CsMgHfF$_{7}$ (space group Cmcm) | r2SCAN+rVV10 | crystallographic density D$_{x}$ 5.36 g/cm^3 | E$_{hull}$ (compound itself excluded from the hull) 32 meV per atom | atomisation energy per atom 5.42 eV atom⁻¹
K$_{6}$Ba$_{2}$Pt$_{15}$ (space group R$\bar{3}$m) | r2SCAN | atomic volume 20.9 Å3/atom
ZrCu$_{2}$Si$_{2}$ (space group I4/mmm), (114) slab | r2SCAN | surface energy per unit area 1.51 J/m²
TaPt5Si (space group P4/mmm), (113) surface | r2SCAN | surface energy per unit area 1.55 J/m²